{"formula": "NaLiBe₂As₂", "sg": "#164", "xc": "DFT-LDA", "remark": "doubtful: it includes the strain energy of another functional's geometry", "formation energy from the elements [eV/atom]": -0.43}
{"formula": "Cu₄Mg₂SiGeSe₈", "sg": "#38", "xc": "GGA-PBEsol", "formation energy from the elements [eV/atom]": -0.49}
{"formula": "ReOF₂", "sg": "#12", "xc": "SevenNet-l3i5 (machine-learned potential)", "remark": "doubtful: it includes the strain energy of another functional's geometry", "formation energy from the elements [eV/atom]": -1.77}
{"formula": "ScPd2In7", "sg": "I4/mmm", "xc": "BEEF-vdW", "remark": "doubtful: it includes the strain energy of another functional's geometry", "formation energy from the elements [eV/atom]": -0.30}
{"formula": "ordered Ga₀.₄Al₀.₆P", "sg": "#8", "xc": "MACE-MPA-0 (machine-learned potential)", "formation energy from the elements [eV/atom]": -0.55}
{"formula": "Ba₂AgSn₂", "sg": "#12", "xc": "OFR2", "remark": "doubtful: it includes the strain energy of another functional's geometry", "formation energy from the elements [eV/atom]": -0.62}
{"formula": "Ca₃Cu₂O₄Br₂", "sg": "#139", "xc": "r²SCAN+D3(BJ)", "formation energy from the elements [eV/atom]": -2.18}
{"formula": "NbAsSe₅", "sg": "#11", "xc": "r²SCAN+D3(BJ)", "formation energy from the elements [eV/atom]": -0.48}
{"formula": "Cs₄Ga₂H₈ClF", "sg": "#139", "xc": "r²SCAN", "formation energy from the elements [eV/atom]": -0.61}
{"formula": "ordered Ba₀.₅Ca₀.₅Au", "sg": "#123", "xc": "GGA-PBEsol", "formation energy from the elements [eV/atom]": -0.70}
{"formula": "ordered BaSn₀.₇₅Ge₂.₂₅", "sg": "#8", "xc": "HSE", "remark": "doubtful: it includes the strain energy of another functional's geometry", "formation energy from the elements [eV/atom]": -0.32}
{"formula": "Sn2GeSiO8", "sg": "P2/m", "xc": "r²SCAN", "formation energy from the elements [eV/atom]": -2.01}
{"formula": "PtBi2Se", "sg": "R-3m", "xc": "optB86b-vdW", "remark": "doubtful: it includes the strain energy of another functional's geometry", "formation energy from the elements [eV/atom]": -0.25}
{"formula": "In₅Ga₂N₇", "sg": "#119", "xc": "r²SCAN+SOC", "remark": "doubtful: it includes the strain energy of another functional's geometry", "formation energy from the elements [eV/atom]": -0.21}
{"formula": "VCr₃Pt₁₂", "sg": "#229", "xc": "DFT-LDA", "formation energy from the elements [eV/atom]": -0.27}
{"formula": "NaHClBr", "sg": "#8", "xc": "r²SCAN", "formation energy from the elements [eV/atom]": -1.21}
{"formula": "SrMg5Pd2", "sg": "Immm", "xc": "SevenNet-0 (machine-learned potential)", "formation energy from the elements [eV/atom]": -0.43}
{"formula": "Ir₂Rh₃NiPt", "sg": "#2", "xc": "PET-OMat-S (machine-learned potential)", "formation energy from the elements [eV/atom]": 0.00}
{"formula": "Ti₄Ir₂Co", "sg": "#166", "xc": "BEEF-vdW", "remark": "doubtful: it includes the strain energy of another functional's geometry", "formation energy from the elements [eV/atom]": -0.57}
{"formula": "TaNb₂O₆", "sg": "#136", "xc": "HSE", "remark": "doubtful: it includes the strain energy of another functional's geometry", "formation energy from the elements [eV/atom]": -2.65}
{"formula": "double perovskite Ba₂ScTaO₆", "xc": "MACE-MPA-0 (machine-learned potential)", "formation energy from the elements [eV/atom]": -3.34}
{"formula": "Ru5Ir", "sg": "P-62m", "xc": "HSE", "remark": "doubtful: it includes the strain energy of another functional's geometry", "formation energy from the elements [eV/atom]": -0.03}
{"formula": "KAgRuCl₆", "sg": "#149", "xc": "MACE-MPA-0 (machine-learned potential)", "formation energy from the elements [eV/atom]": -0.96}
{"formula": "BaSr₂In₃Sn₃H₃", "sg": "#146", "xc": "HSE", "formation energy from the elements [eV/atom]": -0.46}